DFT results

Formula, Symmetry, Method, Electron m* at 12° relative to the a–b plane normal [mₑ], Effective mass of electrons at an angle of 13° to [1−10] [mₑ], Effective mass of electrons at an angle of 13° to [110] [mₑ]
triclinic TlTiSn2Cl8, "P-1, no. 2", r2SCAN+U+rVV10, 8.5, 10, 12